Simulation summary

Crystal & Case & Method & Remark & Log10 of the net rate per site in s⁻¹, ignoring competing reactions (150 °C) & Log10 of the net rate per site in s⁻¹, ignoring competing reactions (250 °C) & Log10 of the net rate per site in s⁻¹, ignoring competing reactions (350 °C) \\
\hline
amorphous HfO$_{2}$ with 6.7 OH/nm² & reaction O-H* + Hf(OiPr)4 → O-Hf(OiPr)3* + iPrOH (Hf(OiPr)4 = tetraisopropoxohafnium) at a full inhibitor layer of aniline (bound by aniline + OH* → C6H6N* + H2O; 4.2 per nm²), less one molecule per cell,, 1.19 nm² cell, gas at 10 Pa & transition-state theory on rev-vdW-DF2//r2SCAN+rVV10 & not checked against measurements; a surface atom is drawn up, over an unknown barrier; crowded by its periodic images; from a constrained structure, not a true saddle; one patch of a glass that a learned potential made; the true top may be higher; with estimated vibrations & -6.9 & -6.9 & -6.8 \\